{"formula": "K3P", "sg": "P63/mmc", "xc": "G0W0 from r²SCAN", "theoretical least direct gap by G0W0 with spin-orbit coupling [eV]": 1.16, "theoretical excess of the least direct gap over the band gap by G0W0 with spin-orbit coupling [eV]": 0.06}
{"formula": "KIBr2", "sg": "Pnma", "xc": "G0W0 from r²SCAN (with r²SCAN's spin-orbit coupling added)", "theoretical least direct gap by G0W0 with spin-orbit coupling [eV]": 3.80, "theoretical excess of the least direct gap over the band gap by G0W0 with spin-orbit coupling [eV]": 0.00}
{"formula": "BiAgP2Se6", "sg": "R3", "xc": "G0W0 from r²SCAN (with r²SCAN's spin-orbit coupling added)", "theoretical least direct gap by G0W0 with spin-orbit coupling [eV]": 2.12, "theoretical excess of the least direct gap over the band gap by G0W0 with spin-orbit coupling [eV]": 0.14}
{"formula": "Cs2P2S6", "sg": "Immm", "xc": "G0W0 from r²SCAN (with r²SCAN's spin-orbit coupling added)", "theoretical least direct gap by G0W0 with spin-orbit coupling [eV]": 3.96, "theoretical excess of the least direct gap over the band gap by G0W0 with spin-orbit coupling [eV]": 0.00}
{"formula": "LuTeBr", "sg": "Pmmn", "xc": "G0W0 from r²SCAN (with r²SCAN's spin-orbit coupling added)", "theoretical least direct gap by G0W0 with spin-orbit coupling [eV]": 2.56, "theoretical excess of the least direct gap over the band gap by G0W0 with spin-orbit coupling [eV]": 0.14}
{"formula": "K2B12H12", "sg": "Fm-3", "xc": "G0W0 from r²SCAN", "theoretical least direct gap by G0W0 with spin-orbit coupling [eV]": 8.23, "theoretical excess of the least direct gap over the band gap by G0W0 with spin-orbit coupling [eV]": 0.00}
{"formula": "RbF", "sg": "Pm-3m", "xc": "G0W0 from r²SCAN (with r²SCAN's spin-orbit coupling added)", "theoretical least direct gap by G0W0 with spin-orbit coupling [eV]": 10.75, "theoretical excess of the least direct gap over the band gap by G0W0 with spin-orbit coupling [eV]": 0.00}
{"formula": "SnCaCs2Br6", "sg": "Fm-3m", "xc": "G0W0 from r²SCAN (with r²SCAN's spin-orbit coupling added)", "theoretical least direct gap by G0W0 with spin-orbit coupling [eV]": 5.05, "theoretical excess of the least direct gap over the band gap by G0W0 with spin-orbit coupling [eV]": 0.00}